{"formula": "N(ads) on Ru(0001) with an existing CN coverage of 3.9 nm⁻²", "case": "supercell area of 1.02 nm²", "xc": "r²SCAN+rVV10//rev-vdW-DF2", "remark": "the same calculation in rev-vdW-DF2 missed its lab check on clean surfaces", "formation energy (against NH3(g) and H2(g)) [eV]": 0.09, "change in adsorption energy from the clean surface (positive if weaker) [eV]": 0.47}